Calculated properties

Ir on Ru's site in amorphous Ru37Ta37N26 (mean over sites) was studied in RPBE on r2SCAN geometries (remark: not checked against measurements; a learned potential made the glass; only 1 site gave a value; sites were chosen for an easy hop of the host's atom), where its binding energy to a neighboring Ru vacancy (positive = attractive) equals 0.06 eV and its vacancy-mechanism activation energy referenced to Ru self-diffusion, ΔEm − Eb with Eb positive for attraction equals 0.07 eV.
Within r²SCAN, Y_Ru substitutional defect in amorphous Ru50Ta50 (avg. over sites) (remark: not checked against measurements; a learned potential made the glass; only 2 sites gave a value; sites were chosen for an easy hop of the host's atom) is found to have a binding energy to a neighboring Ru vacancy (positive = attractive) of 1.02 eV.
Within RPBE on r2SCAN geometries, W_Ru substitutional defect in amorphous Ru72B28 (avg. over sites) (remark: not checked against measurements; a learned potential made the glass; sites were chosen for an easy hop of the host's atom) is found to have a binding energy to a neighboring Ru vacancy (positive = attractive) of 0.03 eV.
Cu_Ru substitutional defect in amorphous Ru37Ta37N26 (avg. over sites) was studied in PBEsol on r2SCAN geometries (remark: not checked against measurements; a learned potential made the glass; only 1 site gave a value; sites were chosen for an easy hop of the host's atom), where its binding energy to a neighboring Ru vacancy (positive = attractive) equals 0.22 eV and its vacancy-mechanism activation energy referenced to Ru self-diffusion, ΔEm − Eb with Eb positive for attraction equals -1.10 eV.
Within PBEsol on r2SCAN geometries, Ge on Ru's site in amorphous Ru50Ta50 (mean over sites) (remark: not checked against measurements; a learned potential made the glass; only 1 site gave a value; sites were chosen for an easy hop of the host's atom) is found to have a binding energy to a neighboring Ru vacancy (positive = attractive) of 0.23 eV and a ΔE‡ for the hop into a neighboring Ru vacancy of 0.94 eV.
Ag on Ru's site in amorphous Ru70Ta30 (mean over sites) was studied in RPBE on r2SCAN geometries (remark: not checked against measurements; a learned potential made the glass; only 2 sites gave a value; sites were chosen for an easy hop of the host's atom), where its binding energy to a neighboring Ru vacancy (positive = attractive) equals 0.26 eV and its ΔE‡ for the hop into a neighboring Ru vacancy equals 0.09 eV.
Within PBEsol on r2SCAN geometries, Mg_Ru substitutional defect in amorphous Ru37Ta37N26 (avg. over sites) (remark: not checked against measurements; a learned potential made the glass; only 1 site gave a value; sites were chosen for an easy hop of the host's atom) is found to have a binding energy to a neighboring Ru vacancy (positive = attractive) of -0.14 eV.